- BeTe [F-43m]: DFT-r2SCAN highest zone-center phonon frequency of the computed cell 537.7 cm^-1